First-principles data

We ran ωB97X-D3(BJ) on the transition state of the gas-phase protolysis Ni(CH2CHCH2)Cp + CH3OH → Ni(CH3O)Cp + CH3CHCH2 (triplet path) and found that its Ni-C distance (breaking bond) is 2.17 Å, its Ni-C Mayer bond order (breaking bond) is 0.74, its H-O distance (breaking bond) is 1.20 Å, its H-O Mayer bond order (breaking bond) is 0.42, its Ni-O distance (forming bond) is 1.92 Å and its Ni-O Mayer bond order (forming bond) is 0.50.
When gaseous Ni(CO)3(PH3) is calculated with PBE0-D3(BJ), the Ni-C distance (centre to ligand) is 1.788 Å, the Ni-P distance (centre to ligand) is 2.191 Å, the intrinsic atomic orbital charge on the central Ni is 0.58 e and the Bader charge on the central Ni is 0.36 e.
When the reactant complex of the gas-phase ligand exchange NiCp2 + AlH3 → NiHCp + AlH2Cp (triplet spin state) is calculated with ωB97X-D3(BJ), the Ni-C distance (bond that the reaction breaks) is 2.17 Å, the Ni-C Mayer bond order (bond that the reaction breaks) is 1.77, the Al-H distance (bond that the reaction breaks) is 1.59 Å, the Al-H Mayer bond order (bond that the reaction breaks) is 0.94, the Ni-H distance (bond that the reaction forms) is 3.43 Å and the Ni-H Mayer bond order (bond that the reaction forms) is 0.00.
When the transition state of the gas-phase ligand exchange Ni(CH2CHCH2)Cp + SiH2Cl2 → NiHCp + SiHCl2CH2CHCH2 (along the singlet reaction coordinate) is calculated with ωB97X-D3(BJ), the Ni-C distance (breaking bond) is 2.09 Å, the Ni-C Mayer bond order (breaking bond) is 0.41, the Si-H distance (breaking bond) is 2.06 Å, the Si-H Mayer bond order (breaking bond) is 0.24, the Ni-H distance (forming bond) is 1.45 Å and the Ni-H Mayer bond order (forming bond) is 0.69.
We ran ωB97X-D3(BJ) on gaseous Ni(CO)⁺ (doublet, cation of: carbonylnickel) and found that its Ni-C distance is 1.920 Å.
When the post-reaction complex for the gas-phase ligand metathesis Ni(CH2CHCH2)2 + AlH3 → NiH(CH2CHCH2) + AlH2(CH2CHCH2) (spin multiplicity 1) is calculated with ωB97X-D3(BJ), the Ni-C distance (bond that the reaction breaks) is 3.19 Å, the Ni-C Mayer bond order (bond that the reaction breaks) is 0.07, the Al-H distance (bond that the reaction breaks) is 1.77 Å, the Al-H Mayer bond order (bond that the reaction breaks) is 0.48, the Ni-H distance (bond that the reaction forms) is 1.57 Å and the Ni-H Mayer bond order (bond that the reaction forms) is 0.45.
We ran ωB97X-D3(BJ) on the gas-phase ligand exchange Ni(CH2CHCH2)Cp + AlI3 → NiCpI + Al(CH2CHCH2)I2 and found that its Ni-C distance (reacting bond in the first reactant) is 1.94 Å, its Ni-C Mayer bond order (reacting bond in the first reactant) is 1.96, its Hirshfeld charge on the Ni in the first reactant is 0.10 e, its Al-I distance (reacting bond in the second reactant) is 2.43 Å, its Al-I Mayer bond order (reacting bond in the second reactant) is 1.29 and its Hirshfeld charge on the Al in the second reactant is 0.35 e.
When gaseous Ni(CNMe) (name: (methyl isocyanide)nickel) is calculated with ωB97X-D3(BJ), the Ni-C distance (center to ligand) is 1.712 Å.
When gaseous Ni(CO)(N2)⁺ (doublet, cation of: carbonyl(dinitrogen)nickel) is calculated with ωB97X-D3(BJ), the Ni-C distance is 1.914 Å, the Ni-N distance (center to ligand) is 1.958 Å and the C-Ni-N angle is 180 degrees.